Calculations on Te_Sb (site 2 of 2) in a sheet of In1 Sb1 Se1 (substitution level 1/12) with DFT (LDA) (remark: doubtful) yield an electron work function of 4.04 eV.